Calculated properties

At the HSE03 level, Ni-site Na (Na$_{Ni}$) in In$_{3}$Ni$_{2}$ in P$\bar{3}$m1, trigonal (1 in 12) shows a density of states within about 0.4 eV of the Fermi level of 0.281 states/eV per atom.

According to PBEsol+SOC, Ti-site Mn (Mn$_{Ti}$) (12-fold site) in Te$_{4}$Ti$_{5}$ in I4/m, tetragonal (6.67% Mn) has a density of states within about 0.4 eV of the Fermi level of 0.830 states/eV per atom, a net spin moment of the cell of 2.006 μB, a largest spin moment on one atom of 2.601 μB and a largest orbital moment on one atom, in size of 0.020 μB.

At the DFT-PBEsol level, a neutral vacant Zr site (Va$_{Zr}$) (15-fold site) in GaSn$_{2}$Zr$_{5}$ in C2/c, monoclinic (32-atom cell) shows a density of states within about 0.4 eV of the Fermi level of 0.927 states/eV per atom.

At the r2SCAN+D3(BJ) level, S$_{3}$SeTaW in P1, triclinic shows a density of states within about 0.4 eV of the Fermi level of 0.413 states/eV per atom.

At the v2-sregTM level, the neutral Zr self-interstitial (Zr$_{i}$) in SnZr$_{2}$ in Pnma, orthorhombic (24-atom cell) shows a density of states within about 0.4 eV of the Fermi level of 0.816 states/eV per atom.

At the DFT-PBEsol level, CsO$_{4}$OsRb$_{2}$ in I$\bar{4}$m2, tetragonal shows a density of states within about 0.4 eV of the Fermi level of 0.443 states/eV per atom, a spin polarisation near the Fermi level of 63.93 % and a largest spin moment on one atom of 0.423 μB.

According to rVV10, Mo2ReS8Zr in Pmm2, No. 25 has a density of states within about 0.4 eV of the Fermi level of 0.474 states/eV per atom.

According to DFT-HSE06, PRh$_{4}$Si in R$\bar{3}$m, rhombohedral has a density of states within about 0.4 eV of the Fermi level of 0.358 states/eV per atom.